First-principles data

a freestanding (001)-oriented tetragonal HfO2 (P42/nmc) thin film with a thickness of 8 cation layers (indices referred to a 3.6 × 3.6 × 5.2 Å cell, in-plane lattice parameters optimized, as-cut areas used, clean surfaces) was studied in HSE06 on r2SCAN+rVV10 geometries (remark: not checked against measurements), where its polymorph energy of the bulk from which the slab was cut, measured from the monoclinic (P21/c) bulk equals 154.7 meV per cation.